Calculated properties

compound	symmetry	case	method	four-phonon scattering rate of heat-carrying phonons normalized to their total rate at 300 K (Boltzmann equation, r2SCAN functional) [%]	Λ at κ_cum/κL = 0.5 (r2SCAN phonon BTE, 300 K) [nm]
Sc2InO	P63/mmc	temperature: 300, grain: 20	r²SCAN	9.9	23.0